First-principles data

## TaCrO$_{4}$ (Cmmm)
r2SCAN+U, with HSE06's ε∞ results
highest vibration at Γ, with the longitudinal shift: 840 cm⁻¹
static birefringence: 8.90

## Hf$_{4}$Cr$_{3}$Ag$_{2}$Si$_{3}$O$_{24}$ (Pnc2)
r²SCAN results
bulk modulus: 67 GPa

## ZnCdCaSb$_{2}$ (P3m1), temperature: 300
r²SCAN results
lattice thermal conductivity in its best direction at 300 K by the Boltzmann equation in r2SCAN: 1.57 W/(m K)
mean lattice thermal conductivity with one isotope of each element at 300 K by the Boltzmann equation in r2SCAN: 1.26 W/(m K)
share of the heat-carrying phonons' scattering that is by four-phonon collisions at 300 K by the Boltzmann equation in r2SCAN: 17.7 %
free path beyond which half of the heat is carried at 300 K by the Boltzmann equation in r2SCAN: 23.0 nm
lattice thermal conductivity along a at 300 K by the Boltzmann equation in r2SCAN: 1.57 W/(m K)
lattice thermal conductivity along b at 300 K by the Boltzmann equation in r2SCAN: 1.57 W/(m K)

## MgTe (P4/nmm)
HSE06 with spin-orbit coupling results
calculated band gap: 2.23 eV
observed: MgTe (zincblende, F-43m): band gap = 3.4 eV (direct, low temperature)

## alpha-GaCuO$_{2}$
r2SCAN+D4 results
shear modulus: 67 GPa
Young's modulus: 179 GPa

## Hg3FeO6 (P-1), (001) surface
r²SCAN results
surface energy: 0.19 J/m2

## KHgAuSnTe4 (C2)
DD-RSH-CAM with spin-orbit coupling results
calculated band gap: 1.62 eV

## Sr2Pd (Pnma)
r²SCAN results
bulk modulus: 30 GPa

## TaAu$_{2}$CuTe$_{4}$ (P$\bar{4}$2m), temperature: 300
r²SCAN results
lattice thermal conductivity in its best direction at 300 K by the Boltzmann equation in r2SCAN: 2.34 W/(m K)
mean lattice thermal conductivity with one isotope of each element at 300 K by the Boltzmann equation in r2SCAN: 2.23 W/(m K)
share of the heat-carrying phonons' scattering that is by four-phonon collisions at 300 K by the Boltzmann equation in r2SCAN: 13.1 %
free path beyond which half of the heat is carried at 300 K by the Boltzmann equation in r2SCAN: 135.6 nm
lattice thermal conductivity along a at 300 K by the Boltzmann equation in r2SCAN: 2.16 W/(m K)
lattice thermal conductivity along b at 300 K by the Boltzmann equation in r2SCAN: 2.16 W/(m K)

## Al$_{3}$Zr$_{5}$C$_{7}$ (P3m1), spin-orbit: if heavy
r²SCAN results
phonon-limited resistivity at 300 K along the best direction in r2SCAN, with any correction for spin-orbit coupling: 20.65 μΩ cm
ratio of the highest to the lowest resistivity by direction in r2SCAN, with any correction for spin-orbit coupling: 21.26
phonon-limited resistivity at 77 K by Ziman's formula in r2SCAN, with any correction for spin-orbit coupling: 1.95 μΩ cm
rise of the phonon-limited resistivity with temperature at 300 K: 0.485 % per K
Drude lifetime of the electrons at 300 K in r2SCAN, with any correction for spin-orbit coupling: 20.7 fs
plasma energy in r2SCAN, with any correction for spin-orbit coupling: 2.79 eV

## TaF$_{3}$ (C2/m)
r2SCAN+rVV10 results
density: 7.58 g/cm³
energy above competing phases: 294 meV/atom
cohesive energy: 5.56 eV/atom

## SnAl$_{3}$LiSb$_{2}$ (Imm2)
HSEsol results
calculated least direct gap: 1.34 eV
density: 4.16 g/cm³
energy above competing phases: 40 meV/atom

## Bi4Sc2In6Ga4O21 (Cm)
r²SCAN results
density: 7.14 g/cm³
energy above competing phases: 93 meV/atom
cohesive energy: 4.70 eV/atom
states at Fermi level: 0.05 per eV per atom

## B$_{12}$O$_{15}$N$_{2}$ (R32)
r2SCAN, at 300 K with vibrations results
volume at 300 K with vibrations by r2SCAN: 13.52 Å³ per atom

## Gd2TiGeO7 (Imma)
a learned potential, harmonic, on a structure that the potential relaxed and DFT didn't results
lowest optical phonon at Γ (negative if imaginary) by a learned potential: 47 cm⁻¹
highest phonon at Γ without the LO shift by a learned potential: 774 cm⁻¹
lowest phonon among the waves that double the cell (negative if imaginary) by a learned potential: 52 cm⁻¹
most imaginary phonon (negative, or 0 if there is none) by a learned potential: 0 cm⁻¹
top of the phonon spectrum by a learned potential: 795 cm⁻¹
mean phonon frequency by a learned potential: 362 cm⁻¹

## ordered CdSb$_{0.75}$As$_{0.25}$ (P2$_{1}$), temperature: 600, bands: hse06, carriers: electrons, doping: 19
r2SCAN's bands fitted to HSE06's (with spin-orbit coupling) results
band gap of the bands used, in HSE06 with spin-orbit coupling: 0.35 eV